- BiO(HCO2) in Cmme: r²SCAN, of the electrons alone, at long wavelengths optical index n 1.980, birefringence 0.347
- LaRhO3 in Pnma: a learned potential, harmonic, on a structure that the potential relaxed and DFT didn't frequency of the softest zone-centre optic mode with a machine-learning interatomic potential (negative when imaginary) 91 cm-1, maximum phonon frequency at Γ from a machine-learned interatomic potential (no NAC) 671 cm-1, minimum phonon frequency over cell-doubling q-points with a machine-learned interatomic potential (negative values denote imaginary frequencies) 57 cm-1, most negative phonon frequency (MLIP, 0 if no imaginary modes) 0 cm-1, MLIP maximum phonon frequency 683 cm-1, average vibrational frequency calculated with a machine-learned force field 340 cm-1
- Tl2CuNbTe4 in C2: HSE06 calculated minimum direct energy gap 1.53 eV, calculated E_gap with SO coupling 0.77 eV
- lithium hexatitanate (Li2Ti6O13) in C2/m: HSE06 net spin moment 0.0 μ_B/atom
- SrGaAlO4 in P2_1: r²SCAN calculated minimum direct energy gap 4.29 eV
- K4HfTiO6 in Cm: r²SCANh atomic volume 17 A^3/atom
- VP2 in C2/m: r²SCAN net spin moment 0.0 μ_B/atom
- AgLuS2 in I41md: HSE06 calculated minimum direct energy gap 3.21 eV
- RbBiTi2O6 in Amm2: LDA mass per unit volume 6.73 g/cm3
- Ag2GeS3 in Cmc2_1: r²SCAN net spin moment 0.0 μ_B/atom
- LiCH3S in P21/m: r²SCAN+D4, averaged at 300 K mean hole effective mass mh* 2.11 m₀
- TlIrBr6 in R-3: rev-vdW-DF2 mass per unit volume 6.43 g/cm3, formation energy ΔEcp relative to the most competing phases 40 meV/atom
- Ca2Pd2In in C2/c: r²SCAN+rVV10 majority-minus-minority spin polarisation of the current 0.0 %, √⟨v_F²⟩ 5.01 10⁵ m/s, min. plasma freq. over all directions 2.46 eV, resistivity–mean free path product 33.2 10⁻¹⁶ Ω m², product of bulk resistivity and mean free path along the most favourable axis 24.7 10⁻¹⁶ Ω m², worst-axis ρλ product 42.1 10⁻¹⁶ Ω m²
- CsK3HgS2 in P3m1: r²SCAN net spin moment 0.0 μ_B/atom
- CsTeO2F in Cm: r²SCAN formation energy per atom -1.8 eV per atom
- NaTlTe2 in P-6m2: r²SCAN+rVV10 atomic volume 35 A^3/atom
- CaNd3ON3 in P4/mmm, temperature: 600, doping: 20: PBE (remark: 4f levels left out) conductivity effective mass at an electron concentration of 10²⁰ cm⁻³ and 600 K 0.25 m₀, n-type Nv*K* at 600 K and a carrier density of 10²⁰ cm⁻³ 1.8, hole m*_cond at p = 10²⁰ cm⁻³ and 600 K 0.53 m₀, p-type Fermi surface complexity factor Nv*K* at 10²⁰ cm⁻³ and 600 K 5.2, doping-optimized p-type power factor along the most favorable axis at 600 K for a 10 fs scattering time 89.2 μW/(cm K²)
- Sb2Se2S in R-3m: rev-vdW-DF2 atomic volume 26 A^3/atom
- RbTaWO6 in Imma: r²SCAN+rVV10 formation energy per atom -2.7 eV per atom
- Hf3Zr4Zn in P-6m2: phonons alone in PBEsol, at 300 K 300 K mean free path of conduction electrons 1.7 nm
- Cd2SiS4 in I-42m: r²SCAN+rVV10 formation energy per atom -0.8 eV per atom
- LaPt3Al2 in P6/mmm: r²SCAN formation energy per atom -1.2 eV per atom
- SbS3F5 in P1: the Bethe-Salpeter equation (on r²SCAN's bands) lowest singlet exciton binding energy from the Bethe–Salpeter equation 0.591 eV, singlet–triplet exchange splitting of the lowest exciton 8.3 meV
- Ta3O7 in I-4m2: r²SCAN+rVV10 net spin moment 0.0 μ_B/atom
- NbO2(ClO2) in Cc: r²SCAN+rVV10 formation energy per atom -1.5 eV per atom
- RbBr2Cl in R3m: r²SCAN+rVV10 calculated Kane energy at the minimum direct band gap 0.01 eV
- mercury(II) molybdate (HgMoO4) in I4_1/a: r²SCAN net spin moment 0.0 μ_B/atom
- Ba4PtHg3 in Im-3m, wavelength: 800, thickness: 10: PBEsol, from the optical spectrum intraband plasma frequency 4.68 eV
- Li2NH in P21/m: r²SCAN+D3 atomic volume 8 A^3/atom
- K3Sc2V3O12 in Ia-3d: PBEsol (remark: without LO-TO splitting) top zone-centre optical mode 918 cm-1
- Co2Se2ICl in Pmm2: r²SCAN+rVV10, for the best-conducting or the mean polarisation energy of the first plasmon for the polarisation of highest conductivity or averaged over polarisations 21.76 eV
- CaNbOCl5 in P1: r²SCAN+rVV10 mass per unit volume 2.83 g/cm3, formation energy ΔEcp relative to the most competing phases 78 meV/atom, cohesive energy per atom 4.51 eV per atom